First-principles data

| compound | symmetry | functional | remark | E_form [eV per atom] | lab value |
|---|---|---|---|---|---|
| TaRhPdAg | No. 47 | LDA | doubtful: it includes the strain energy of another functional's geometry | -0.14 | - |
| Bi₄SeS₃Te₂ | No. 6 | LDA | doubtful: it includes the strain energy of another functional's geometry | -0.29 | - |
| Li2RhSb | F-43m | SevenNet-0 (machine-learned potential) | - | -0.60 | - |
| NaGaS₂ | No. 164 | r2SCAN | - | -1.01 | - |
| NbGeAs | No. 129 | LDA | doubtful: it includes the strain energy of another functional's geometry | -0.53 | - |
| CaPtWO₆ | No. 149 | RPA@r2SCAN | - | -1.92 | - |
| CoZnSn2O6 | R3 | LDA | doubtful: it includes the strain energy of another functional's geometry | -1.64 | - |
| TiW5Si4 | P4/mmm | r2SCAN+D3(BJ)-ATM | - | 0.07 | - |
| La₇In | No. 225 | HSE06 | - | -0.12 | - |
| BiAlF₆ | No. 148 | r2SCAN | - | -3.19 | - |
| SrCaLaTaO₆ | No. 8 | HSE06 | - | -3.17 | - |
| CuZn₂Al | No. 59 | PET-OMAD-S (machine-learned potential) | doubtful: it relaxed to a cell whose proportions differ from the given one's by over 8% | -0.07 | - |
| ZrCuGa2 | P4/nmm | HSE06 | - | -0.38 | - |
| Mo₂Ag₂Cu | No. 107 | optB88-vdW | - | 0.38 | - |
| LaRh2In2B | P4/mmm | PBEsol | - | -0.49 | - |
| SrIrNiZn | No. 160 | HSE06 | doubtful: it includes the strain energy of another functional's geometry | -0.20 | - |
| barium orthostannate | No. 70 | r2SCAN | - | -2.48 | - |
| YNiCu | No. 187 | PBEsol | - | -0.28 | - |
| zinc silicon phosphide | No. 33 | PET-MAD-S 1.6 (machine-learned potential) | - | -0.40 | ZnSiP2 (I-42d): formation enthalpy = -123.9 kJ/mol |
| wurtzite boron phosphide | No. 186 | LDA | - | -0.44 | BP (cubic, F-43m): formation enthalpy = -0.629 eV/atom (295 K, from violet phosphorus) |
| Rh₂Co₃Ni | No. 12 | r2SCAN | - | 0.01 | - |
| LaCo₂Ga₅ | No. 71 | HSE06 | - | -0.34 | - |
| Li₂H₆S₃O | No. 8 | rVV10 | - | -0.68 | - |
| LaCo₂B₂ | No. 70 | r2SCAN+rVV10 | doubtful: it includes the strain energy of another functional's geometry | -0.41 | - |
| CdGaAlSSe₃ | No. 1 | PBEsol | - | -0.72 | - |
| Ra₃CaO₄ | No. 65 | r2SCAN | - | -2.57 | - |
| KPbSb | No. 129 | LDA | - | -0.26 | - |
| B₂NP | No. 26 | LDA | doubtful: it includes the strain energy of another functional's geometry | -0.70 | - |
| HfZr₂WN₄ | No. 10 | r2SCAN | - | -1.43 | - |
| Ca₈Cd₃Ag | No. 89 | HSE06 | - | -0.22 | - |
| CdHgZn2TeSe3 | Cm | MACE-MPA-0+D3(BJ) (machine-learned potential) | - | -0.45 | - |
| Si3Te4 | R-3m | r2SCAN+SOC | doubtful: it includes the strain energy of another functional's geometry | 0.13 | - |